* ZrBr2, sheet: DFT-LDA EA 3.88 eV
* ScTeCl, atomically thin sheet: PW91 EA 4.97 eV
* In3GaTe4, sheet: DFT (PBE) EA 4.18 eV
* Al2BN3, sheet, -2% biaxial strain in its plane: HSE06@PBE EA 1.71 eV
* GeBi$_{2}$Te$_{4}$, atomically thin sheet: DFT (PBEsol) EA 4.22 eV
* lead telluride, atomically thin sheet, lattice parameters set to SnTe values: HSE06@PBE EA 2.93 eV
* germanium selenide, atomically thin sheet: DFT (r2SCAN) EA 3.36 eV
* MoS2, sheet: DFT-LDA EA 4.22 eV
* BiSbSe$_{3}$, atomically thin sheet: rev-vdW-DF2 EA 5.10 eV
* SnSb2Te4, sheet, +1.5% uniaxial strain in its plane, at right angles to a shortest lattice vector: DFT (PBEsol) EA 4.40 eV
* ordered W$_{0.5}$Mo$_{0.5}$S$_{2}$, atomically thin sheet, +3% in-plane uniaxial strain perpendicular to the shortest lattice vector, other dimensions fixed: DFT (PBE) EA 4.23 eV
* titanium trichloride, atomically thin sheet: DFT (r2SCAN) EA 5.14 eV
* HfSeTe, atomically thin sheet: DFT (r2SCAN) EA 4.72 eV
* indium(III) telluride, atomically thin sheet: PBE+D3 EA 4.10 eV
* tin diselenide, atomically thin sheet, under an in-plane biaxial strain of -1.2%: HSE06@PBE EA 5.04 eV
* indium monotelluride, atomically thin sheet, lattice parameters set to InSe values: SCAN EA 3.82 eV
* germanium monosulfide, atomically thin sheet, under an in-plane biaxial strain of +0.5%: DFT (r2SCAN) EA 3.29 eV
* SnPtTe4, sheet: hybrid DFT (HSE06) EA 4.84 eV
* antimony trisulfide, atomically thin sheet: DFT (PBEsol) EA 4.25 eV
* BiSbS$_{3}$, atomically thin sheet: AM05 EA 5.00 eV
* ordered GaSe$_{0.5}$S$_{0.5}$, atomically thin sheet: DFT (PBE) (remark: doubtful) EA 3.75 eV
* MoCl3, sheet, +3.6% biaxial strain in its plane: DFT (PBE) (remark: doubtful) EA 5.01 eV
* Bi$_{3}$SbSe$_{6}$, atomically thin sheet: DFT (r2SCAN) (remark: doubtful) EA 4.94 eV
* SnSSe, atomically thin sheet, lattice parameters set to PtSSe values: DFT-LDA (remark: doubtful) EA 5.50 eV